Simulation summary

crystal & space group & case & method & remark & net magnetic moment μ [μ_B/atom] & measured \\
\hline
HoCsS2 & R-3m & - & DFT (r2SCAN) & not the ground state; doubtful: the cell isn't fully relaxed & 1.00 & - \\
VSnO4 & No. 65 & 1/1 superlattice & DFT (PBEsol) & - & 0.17 & - \\
FeRuNi2Au4 & No. 99 & 1/1 superlattice & DFT (PBEsol) & - & 0.44 & - \\
CuAgAlFeS4 & P2 & 2 + 2 superlattice & r2SCAN+SOC & not the ground state & 0.62 & - \\
neptunyl fluoride (NpO2F2) & - & two-dimensional crystal, 2L, parallel orientation, O eclipsing O & rev-vdW-DF2 & - & 0.20 & - \\
ZrTaNbMoS8 & No. 6 & 2/2 superlattice & rev-vdW-DF2 & - & 0.04 & - \\
Fe2CuCo2NiCdGa & No. 25 & 3/3 superlattice & DFT (r2SCAN) & - & 1.15 & - \\
CrMnO4 & No. 63 & - & r2SCAN+rVV10 & not the ground state & 0.83 & Mn0.5Cr0.5O2 (alloy, orthorhombically distorted rutile, CaCl2 type, Pnnm): saturation moment per atom 0.107 μB \\
CsKRuI6 & F-43m & 1 + 1 superlattice & WC & - & 0.22 & - \\
CoNiPdInSb & No. 26 & 2/2 superlattice & DFT (r2SCAN) & doubtful & 0.17 & - \\
ordered PtPdNiAl0.5Ga0.5 & No. 47 & 1/1 superlattice & HISS & - & 0.23 & - \\
W8CoNi & No. 85 & 2/2 superlattice & optPBE-vdW & - & 0.16 & - \\